Simulation summary

| formula | space group | system | functional | remark | result |
|---|---|---|---|---|---|
| CdZn7Ba2 | P-4m2, tetragonal | -1% [110] uniaxial strain | SevenNet-0 (machine-learned potential) | - | volume 23.5 Å³/atom |
| CoMn2Ge | F-43m, cubic | external pressure of 12 GPa | GGA-PBEsol | - | volume 10.8 Å³/atom |
| HgAt2 | I-42d | - | LDA | without LO-TO splitting | highest zone-center phonon 112 cm-1 |
| NbHf2B6 | P6/mmm, hexagonal | - | WC | - | density of states within about 0.2 eV of the Fermi level 0.204 states/eV per atom |
| V3HfC3Si | R3m, rhombohedral | - | r²SCAN+SOC | doubtful: it includes the strain energy of another functional's geometry | formation energy -0.61 eV/atom |
| Ga5AlCu2Ce2 | Amm2, orthorhombic | - | GGA-PBEsol | - | density of states within about 0.2 eV of the Fermi level 1.754 states/eV per atom; largest spin moment on one atom 0.399 μB |
| V7Co | Im-3m | - | PBEsol+DMFT | - | largest lasting moment of a d shell in the paramagnet 0.268 μB; largest instantaneous moment of a d shell 1.909 μB; mass enhancement of the quasiparticles 1.329 |
| Ti3TaP4 | C2, monoclinic | - | r²SCAN | - | density of states within about 0.2 eV of the Fermi level 0.879 states/eV per atom |
| Hf7TaN4 | P3m1, trigonal | +1.6% biaxial strain parallel to (0001), zero out-of-plane strain | AM05 | - | density of states within about 0.4 eV of the Fermi level 0.595 states/eV per atom |
| CuCoTa2 | I4/mmm, tetragonal | - | PET-OMat-S (machine-learned potential) | - | formation energy 0.02 eV/atom |
| HgCd4Te2Se3 | Cm, monoclinic | +3% (100) biaxial strain | SevenNet-l3i5 (machine-learned potential) | - | volume 33.7 Å³/atom |
| Au7Cr | P4/mmm, tetragonal | - | GGA-PBEsol | - | magnetic moment 0.54 μB/atom |